Simulation summary

Crystal & Space group & System & Method & Result \\
\hline
monoclinic ordered Cd$_{0.4}$Zn$_{0.6}$Se$_{0.2}$S$_{0.2}$Te$_{0.6}$ & Cm, #8 & ordered Cm structure with 56% unlike-atom pairs & DFT-r2SCAN & density 5.431 g/cm³; mean distance to the nearest neighbour 2.564 Å; lattice constant a 35.25 Å; lattice constant b 4.288 Å; lattice constant c 7.420 Å; β of the conventional cell 94.08 ° \\
trigonal BaYCu$_2$Ga$_2$ & P$\bar{3}$m1, #164 & +2.4% strain along [1$\bar{1}$00], no Poisson relaxation & DFT-PBEsol & density of states within about 0.2 eV of the Fermi level 0.689 states/eV per atom; energy relative to the unstrained cell 3.633 meV/atom; uniaxial stress, positive in tension 2.332 GPa \\
orthorhombic Lu$_4$PdPtAl$_2$ & Pmm2, #25 & - & DFT-PBEsol & volume 21.1 Å³ per atom \\
pyrite-type SiN$_2$ & - & uniaxial strain ε = +1.2% along [001] & DFT-r2SCAN & mean electron effective mass 0.63 electron masses \\
hexagonal Hf$_6$NiGa$_2$ & P$\bar{6}$2m, #189 & - & DFT (LDA) & calculated band gap 0.00 eV \\
tetragonal ordered Sr$_{0.2}$Ca$_{0.8}$Ag & P4/mmm, #123 & ε$_{biax}$ = +0.5% in the (001) plane & PET-OMat-S (machine-learned potential) & volume 26.8 Å³ per atom \\
Li2AgF3 & P-3m1 & at 6 GPa & HSE06+BSE & binding energy of the lowest direct exciton 1.751 eV; energy of the lowest bright exciton 3.488 eV \\
CeGd2In3 & P4/mmm & - & PET-OMat-S (machine-learned potential) & volume 27.5 Å³ per atom \\